Computed values

compound & symmetry & case & theory & remark & result & measured \\
\hline
Cd$_3$F$_2$Br$_4$(100) & I4/mmm, No. 139 & 11.9 Å film & PBEsol & - & valence band maximum below the vacuum level 6.9 eV & - \\
InGa$_3$Sb$_4$ & P-43m, No. 215 & - & PBE & - & formation enthalpy -0.1 eV/atom & - \\
titanium aluminide (TiAl) & Pmmm, No. 47 & (110) facet, 9.5 Å film & AM05 & - & D(E) averaged from about 0.2 eV below to about 0.2 eV above E$_F$ 1.135 states/eV per atom & - \\
wurtzite aluminum nitride(10-10) & P6$_3$mc, No. 186 & 10.7 Å film & LDA & - & valence band maximum below the vacuum level 5.9 eV & AlN (P63mc): ionisation energy = 9.5 eV (air-exposed epitaxial film, unchanged after sputter and anneal, synchrotron ARUPS) \\
In2Ga2Se3Te & P3m1 & Ge substituting for Ga (site 1 of 2), 12.5% Ge & PBE+D3(BJ) & doubtful: the moment doesn't fit the electron count, so bands are partly filled on this k-mesh & total magnetization of the cell 0.667 Bohr magnetons; highest spin magnetic moment among all atomic sites 0.107 Bohr magnetons & - \\
CdMg$_3$O$_4$ & Amm2, No. 38 & - & PBEsol & - & directional harmonic mean hole mass ⟨1/m$_h$*⟩⁻¹ 1.239 m₀; polycrystalline shear modulus in the Voigt-Reuss-Hill approximation 29.96 GPa; E$_{VRH}$ 82.23 GPa; highest zone-center phonon frequency of the computed cell 593.8 1/cm; polycrystalline Poisson's ratio ν (Hill average) 0.372; longitudinal wave velocity of the polycrystalline aggregate 6.203 km s⁻¹ & - \\
Zr2NiZnAl2 & C2/m & - & PBEsol & - & D(E) averaged from about 0.2 eV below to about 0.2 eV above E$_F$ 0.735 states/eV per atom & - \\
ScBSe$_3$ & I-4m2, No. 119 & Co substitutional on B (Co$_\text{B}$), under -1.5% of biaxial strain in the (001) plane (on the ordered crystal's own axes), 1 in 5 & LDA & - & spin polarisation near the Fermi level -6.23 %; total magnetization of the cell 3.202 Bohr magnetons; highest spin magnetic moment among all atomic sites 2.101 Bohr magnetons & - \\